Calculated properties

ωB97X-D3(BJ) gives the protonolysis channel of the gas-phase RuCl4 + (CH3)3CNH2 reaction leading to Ru((CH3)3CNH)Cl3 + HCl a d(H–N) of the reacting bond in the second reactant of 1.02 angstrom and a Mayer bond order in reactant 2 of the H–N bond involved in the reaction of 0.99. ωB97X-D3(BJ) gives the reactant complex of the gas-phase addition Mo((CH3)3CN)2Cl2 + N2H4 → Mo((CH3)3CNH)((CH3)3CN)(NH2NH)Cl2 (singlet) a length of the H–N bond that is cleaved in the reaction of 1.02 angstrom, a Mayer bond index of the H-N bond that the reaction cleaves of 0.98, a d(Mo–N) for the bond formed by the reaction of 2.31 angstrom, a Mayer bond order (MBO) of the Mo–N bond created during the reaction of 0.49, a d(H–N) for the bond formed by the reaction of 2.68 angstrom and a Mayer bond order (MBO) of the H–N bond created during the reaction of 0.00. ωB97X-D3(BJ) predicts that the transition state of the gas-phase protolysis Ru(Me-amd)2(CO)2 + HI → Ru(Me-amd)I(CO)2 + HMe-amd (singlet path, step 2 of 2; HMe-amd: N,N'-dimethylacetamidine, Me-amd: N,N'-dimethylacetamidinate) has a d(H–N) for the bond formed by the reaction of 1.05 angstrom and a Mayer bond order (MBO) of the H–N bond created during the reaction of 0.78. ωB97X-D3(BJ) gives the reactant complex of the gas-phase protolysis Co(Me-amd)2 + HCOOH → Co(Me-amd)(HCOO) + HMe-amd (quartet; HMe-amd: N,N'-dimethylacetamidine, Me-amd: N,N'-dimethylacetamidinate) a d(H–N) for the bond formed by the reaction of 1.73 angstrom and a Mayer bond order (MBO) of the H–N bond created during the reaction of 0.08. ωB97X-D3(BJ) predicts that the exit-channel complex of the gas-phase protolysis Sc(N(CH3)2)3 + N2H4 ⟶ Sc(N(CH3)2)2(NH2NH) + HN(CH3)2 (singlet) has a d(H–N) for the bond formed by the reaction of 1.02 angstrom and a Mayer bond order (MBO) of the H–N bond created during the reaction of 0.94. ωB97X-D3(BJ) predicts that the product complex of the gas-phase silylation Ru(Me-amd)2(CO)2 + SiH2Cl2 → Ru(Me-amd)(SiHCl2)(CO)2 + HMe-amd (singlet; HMe-amd: N,N'-dimethylacetamidine, Me-amd: N,N'-dimethylacetamidinate) has a d(H–N) for the bond formed by the reaction of 1.01 angstrom and a Mayer bond order (MBO) of the H–N bond created during the reaction of 0.92. ωB97X-D3(BJ) gives the reactant complex of the gas-phase reaction Zr(N(CH3)2)4 + C6H5OH → Zr(OC6H5)(N(CH3)2)3 + HN(CH3)2 (singlet; second reactant: a molecular model of a phenolic hydroxyl; surface modeled: an oxidised carbon mask, or a resist) a d(H–N) for the bond formed by the reaction of 1.79 angstrom and a Mayer bond order (MBO) of the H–N bond created during the reaction of 0.08.